Calculated properties

An O atom (bonded to 1 In, 1 Ga and 1 Zn; 2.85 Å from the defect) at interstitial H (charge -1; as a hydroxyl; nearest metals Ga at 2.5 Å, In at 2.7 Å, In at 2.9 Å, In at 2.9 Å and In at 2.9 Å) in In-Ga-Zn oxide (amorphous, 10:1:1 metal atomic ratio) was studied in r²SCAN (remark: not checked against measurements; a learned potential made the glass; metals trap two of the electrons, and in HSE06 such forms are almost never as stable as charge +1; without the cell's charged background, about 0.2 eV higher per unit of positive charge; with the core hole its sign may differ), where its initial-state ΔBE(O 1s) vs. the O mean in the defect-free film equals -0.95 eV and its initial-state O 1s core-level shift (CLS) from the same atom's binding energy in the pristine structure equals -0.30 eV.
Within r²SCAN, an O atom (neighbours Zn at 1.89 Å (which has 4 O), Zn at 1.92 Å (4 O), Zn at 2.04 Å (3 O), Zn at 2.10 Å (4 O); 2.46 Å from the defect) at an O vacancy holding one H (charge -1; as H on metal; the missing O was bonded to 4 Zn; nearest metals Zn at 1.6 Å, Zn at 1.6 Å, Zn at 1.8 Å, Zn at 2.1 Å and Zn at 3.3 Å) in amorphous indium zinc oxide with an atomic In:Zn ratio of 1:2 (remark: not checked against measurements; a learned potential made the glass; it may ionize in a larger cell; metals trap two of the electrons, and in HSE06 such forms are almost never as stable as charge +1; without the cell's charged background, about 0.2 eV higher per unit of positive charge; with the core hole its sign may differ) is found to have an initial-state ΔBE(O 1s) vs. the O mean in the defect-free film of -0.15 eV and an initial-state O 1s core-level shift (CLS) from the same atom's binding energy in the pristine structure of -0.74 eV.
Within r²SCAN, an O atom (bonded to 2 Ga and 2 Zn; 3.74 Å from the defect) at interstitial H (charge -1; as a hydroxyl; nearest metals Ga at 2.5 Å, Zn at 2.6 Å, Zn at 2.8 Å, Zn at 2.8 Å and Ga at 3.1 Å) in amorphous gallium zinc oxide with an atomic Ga:Zn ratio of 1:1 (remark: not checked against measurements; a learned potential made the glass; metals trap two of the electrons; includes a lasting rearrangement of the glass; without the cell's charged background, about 0.2 eV higher per unit of positive charge; with the core hole its sign may differ) is found to have an initial-state ΔBE(O 1s) vs. the O mean in the defect-free film of 0.96 eV and an initial-state O 1s core-level shift (CLS) from the same atom's binding energy in the pristine structure of -0.17 eV.
Within r²SCAN, an O atom (bonded to 3 Ga; 2.62 Å from the defect) at an O vacancy (charge +2; the missing O was bonded to 2 Ga and 1 Zn; nearest metals Ga at 1.6 Å, Ga at 2.4 Å, Zn at 2.7 Å, Ga at 3.0 Å and Ga at 3.5 Å) in amorphous In-Ga-Zn oxide (In:Ga:Zn = 1:4:1) (remark: not checked against measurements; a learned potential made the glass; includes a lasting rearrangement of the glass; without the cell's charged background, about 0.2 eV higher per unit of positive charge; with the core hole its sign may differ) is found to have an initial-state ΔBE(O 1s) vs. the O mean in the defect-free film of 0.61 eV and an initial-state O 1s core-level shift (CLS) from the same atom's binding energy in the pristine structure of 0.17 eV.